the Hf-Ti-Ni-Sn compound HfTiNi2Sn2 (Pm) was studied in r2SCAN, where its mean net atomic charge of Hf from Bader analysis equals 1.59 e, its mean net atomic charge of Ti from Bader analysis equals 1.40 e, its mean net atomic charge of Ni from Bader analysis equals -1.18 e and its mean net atomic charge of Sn from Bader analysis equals -0.31 e.
Ta2CuAu (P4mm) was studied in r2SCAN, where its mean net atomic charge of Ta from Bader analysis equals 0.48 e, its mean net atomic charge of Cu from Bader analysis equals -0.25 e and its mean net atomic charge of Au from Bader analysis equals -0.71 e.
Within r2SCAN, YAu4 (I4/m) is found to have a mean net atomic charge of Y from Bader analysis of 1.84 e and a mean net atomic charge of Au from Bader analysis of -0.46 e.
Pb2AcFeO6 (R3) was studied in r²SCAN+U, where its mean net atomic charge of Pb from Bader analysis equals 1.69 e, its mean net atomic charge of Fe from Bader analysis equals 1.92 e, its mean net atomic charge of Ac from Bader analysis equals 2.28 e and its mean net atomic charge of O from Bader analysis equals -1.26 e.
Within r²SCAN+rVV10, Tl2PbS2 (thallium lead sulfide) (P-3m1) is found to have a mean net atomic charge of Tl from Bader analysis of 0.48 e, a mean net atomic charge of Pb from Bader analysis of 1.06 e and a mean net atomic charge of S from Bader analysis of -1.01 e.
Ca2PbPtO6 (calcium lead platinum oxide) (P2_1/c) was studied in r2SCAN, where its mean net atomic charge of Ca from Bader analysis equals 1.61 e, its mean net atomic charge of Pb from Bader analysis equals 2.05 e, its mean net atomic charge of Pt from Bader analysis equals 1.62 e and its mean net atomic charge of O from Bader analysis equals -1.15 e.
Within r2SCAN, the Ba-Zn-Sn compound Ba3Zn2Sn2 (C2/m) is found to have a mean net atomic charge of Ba from Bader analysis of 1.19 e, a mean net atomic charge of Zn from Bader analysis of -0.51 e and a mean net atomic charge of Sn from Bader analysis of -1.28 e.
Within r²SCAN+rVV10, the Ca-Bi compound CaBi3 (Cmcm) is found to have a mean net atomic charge of Ca from Bader analysis of 1.36 e and a mean net atomic charge of Bi from Bader analysis of -0.45 e.